DFT results

[r²SCAN] AlSiCN (P3m1), (11-20) face, thickness t = 6.2 Å: ionization potential (IP) = 5.30 eV
[GGA-PBEsol] Cs2TlMnCl6 (Fm-3m), (110) face, thickness t = 7.5 Å: ionization potential (IP) = 5.37 eV
[BLYP] HfZrSnS6, isolated sheet: ionization potential (IP) = 6.44 eV
[HSE] AgP2VS6, substitutional zinc on the phosphorus site (Zn_P) in a sheet, on 1 of 4 sublattice sites (remark: not the ground state): ionization potential (IP) = 6.44 eV
[HSE] RbBS2 (R-3c), (10-10) face, thickness t = 7.6 Å: ionization potential (IP) = 5.33 eV
[HSE] Cd2Zn3Se5 (I-4m2), (100) face, thickness t = 6.1 Å: ionization potential (IP) = 6.12 eV
[r²SCAN] AgCrP2S6 (P2/c), sheet, 1 layer (remark: not the ground state): ionization potential (IP) = 6.27 eV
[GGA-PBEsol] BaSrTe2 (R-3m), (11-20) face, thickness t = 9.6 Å: ionization potential (IP) = 4.15 eV
[HSE] RbSnInCl6 (P312), (11-20) face, thickness t = 7.0 Å: ionization potential (IP) = 7.45 eV
[AM05] SrHOCl (P63mc), (11-20) face, thickness t = 8.2 Å: ionization potential (IP) = 5.56 eV
[r²SCAN+rVV10] MgLa2MnO6 (R-3), (11-20) face, thickness t = 8.2 Å: ionization potential (IP) = 5.97 eV
[r²SCAN] LiBa2AgP2 (P-6m2), (11-20) face, thickness t = 8.9 Å: ionization potential (IP) = 3.13 eV
[r²SCAN+D3(BJ)] LaHCl2 (R3m), isolated sheet, 1L: ionization potential (IP) = 7.92 eV
[GGA-PBEsol] BiAlO3, (100)-oriented slab, thickness ≈ 8 Å, indices referred to the ordered cell, Y substituted for the outermost Bi: ionization potential (IP) = 5.97 eV
[TASK] KRhSe2 (P-3m1), (10-10) surface, 9.9 Å film: ionization potential (IP) = 3.78 eV
[GGA-PBEsol] CaLaCuTe3 (P21/m), (001) surface, 9.6 Å film: ionization potential (IP) = 4.53 eV
[HSE] KAsSeO6 (P312), (11-20) face, thickness t = 9.7 Å: ionization potential (IP) = 8.41 eV
[r²SCAN] MgZn2Se3 (I-4m2), (100) face, thickness t = 8.1 Å: ionization potential (IP) = 6.18 eV
[HSE12] BaTeSe2 (C2/c), (001) face, thickness t = 7.2 Å: ionization potential (IP) = 5.32 eV
[HSE03] Cd5Se4Te (I-4), (100) surface, 19.5 Å film: ionization potential (IP) = 5.91 eV
[PBEsol+U] LiInI4O12, substitutional germanium on the iodine site (Ge_I) (site 2 of 2) in a sheet, on 1 of 8 sublattice sites (remark: doubtful): ionization potential (IP) = 6.86 eV
[r²SCAN] scheelite lanthanum niobate, (101) face, thickness t = 14.6 Å: ionization potential (IP) = 5.50 eV
[mBEEF] Sr4SbTe2Cl (I4/mmm), (100) face, thickness t = 16.3 Å: ionization potential (IP) = 3.90 eV
[GGA-PBEsol] RbCaBrI2 (P21/m), (010) face, thickness t = 6.9 Å: ionization potential (IP) = 5.97 eV